When a surface W atom (bonded to 10 W, and to C of the adsorbate; level with the adsorbate-free surface's top heavy atom; one of 2 alike) beside intact adsorbed benzaldehyde on bare W(110) (coverage 0.88 per nm²) is calculated with RPBE ΔSCF on r2SCAN+rVV10 geometries (remark: its lab check passed, but had no case like this), the W 4f7/2 core-level binding energy (CLBE, Fermi-level reference, aligned to one measured peak) is 31.21 eV and the ΔBE(W 4f7/2) vs. the substrate peak is -0.18 eV.